| Crystal | Symmetry | Method | Cell volume per atom [Å3/atom] |
|---|---|---|---|
| Cu$_{2}$AuZn intermetallic | P4/nmm, tetragonal | DFT-r2SCAN | 13.6 |